DFT results

compound & symmetry & functional & remark & energy of mixing from Sc6GaTe2 and Zr6GaTe2 in the P-62m structure [meV/atom] \\
\hline
Zr$_5$ScGaTe$_2$ & Amm2 & DFT-PBE & doubtful: it includes the strain energy of another functional's geometry & -17.62 \\